Simulation summary

AM05 run on half-Heusler TiIrSb in F-43m finished: hole mass (harmonic mean over directions) = 0.581 m_e, shear modulus (Hill average) = 69.28 GPa, Young's modulus (Hill average) = 183.4 GPa, elastic constant C11 = 255.7 GPa, elastic constant C12 = 132.8 GPa